vdW-DF-cx predicts that HfMo$_2$N$_2$Ti [Pm, #6] has a DOS near E$_F$ (about ±0.2 eV) of 0.454 states/eV per atom.

In experiments on RhNiAs (zaccariniite, Cu2Sb type, P4/nmm), the density is 10.09 g/cm³ (synthetic, directly measured). GGA-PBEsol predicts that RhNiAs [F-43m] has an a of 5.544 angstrom, a mass density of 9.218 g/cm³ and an average nearest-neighbor distance of 2.401 angstrom.

rMS-RPBEl predicts that MgSnPAs [I212121] (remark: doubtful: it includes the strain energy of another functional's geometry) has a formation energy of -0.33 eV per atom.

GGA-PBEsol predicts that AlC$_4$Hf$_2$Nb [Pmmm, #47] has an electrical resistivity at 300 K of 39.9 μΩ-cm.

GGA-PBEsol predicts that Cu$_3$Sc$_2$Zn [P$\bar{3}$m1, #164] (remark: without LO-TO splitting) has a highest optical phonon frequency at Γ of 254 1/cm.

GGA-PBEsol gives Ti2Pt2InBi [I-42d] (remark: doubtful) a low-frequency dielectric constant of 28.7.

AM05 predicts that HfVSn [I4/mmm] has a DOS near E$_F$ (about ±0.4 eV) of 0.709 states/eV per atom.

GGA-PBEsol predicts that Co$_2$NbSi$_2$Ta [P$\bar{4}$m2, #115] ((001)-plane biaxial strain: +1.5%) (remark: doubtful) has a low-frequency dielectric constant of 31.9.